Calculated properties

[DFT-r2SCAN] Ga2Al4O9 (P-3c1): Bader volume averaged over Ga sites = 6.9 Å³, Bader volume averaged over Al sites = 3.2 Å³, Bader volume averaged over O sites = 11.8 Å³
[DFT-r2SCAN] CaRh4In3 (P4/mmm, No. 123): Bader volume averaged over Ca sites = 11.2 Å³, Bader volume averaged over Rh sites = 19.3 Å³, Bader volume averaged over In sites = 15.8 Å³
[r2SCAN+rVV10] Cu2GeTe2Se (Cmc21, No. 36): Bader volume averaged over Cu sites = 16.2 Å³, Bader volume averaged over Ge sites = 19.5 Å³, Bader volume averaged over Te sites = 34.0 Å³, Bader volume averaged over Se sites = 27.8 Å³
[r2SCAN+U] HgIn2NpI6 (R3, No. 146): Bader volume averaged over Hg sites = 47.4 Å³, Bader volume averaged over In sites = 32.7 Å³, Bader volume averaged over Np sites = 21.4 Å³, Bader volume averaged over I sites = 52.7 Å³
[DFT-r2SCAN] Cu2GeSe3 (Cc, No. 9): Bader volume averaged over Cu sites = 15.1 Å³, Bader volume averaged over Ge sites = 17.0 Å³, Bader volume averaged over Se sites = 27.4 Å³
[DFT-r2SCAN] ScCo2Si3 (C2/m, No. 12): Bader volume averaged over Sc sites = 10.6 Å³, Bader volume averaged over Co sites = 13.8 Å³, Bader volume averaged over Si sites = 13.6 Å³
[DFT-r2SCAN] PuB12 (Fm-3m): Bader volume averaged over Pu sites = 15.8 Å³, Bader volume averaged over B sites = 7.4 Å³
[DFT-r2SCAN] BaCrIO6 (P312, No. 149): Bader volume averaged over Ba sites = 25.9 Å³, Bader volume averaged over Cr sites = 7.8 Å³, Bader volume averaged over I sites = 8.7 Å³, Bader volume averaged over O sites = 15.2 Å³